We ran r2SCAN+rVV10 on ErSb (100) [Fm-3m] deposited on W (110) [Im-3m] and found that its W_sep is 2.63 J/m², its minimum distance across the interface d_min is 2.71 Å and its work function difference (ErSb minus W) is -0.838 eV.

When SrTa₄O₁₁ (10-12) [P6₃22] deposited on CaSnO₃ (01-12) [R-3] is calculated with r2SCAN+rVV10, the W_sep is 1.87 J/m², the minimum distance across the interface d_min is 1.88 Å and the interface dipole potential is 1.04 eV.

We ran r2SCAN+rVV10 on TiSe₂ (0001) [P-3m1] deposited on NaO (0001) [P-62m] and found that its minimum distance across the interface d_min is 2.90 Å and its interface dipole potential is 1.89 eV.

We ran r2SCAN+rVV10 with HSE06 band edges on a WSeS/W₀.₅Mo₀.₅Se₂ van der Waals heterostructure (remark: this method failed a lab check: barrier for holes) and found that its VBO (W0.5Mo0.5Se2 − WSeS) is 0.451 eV.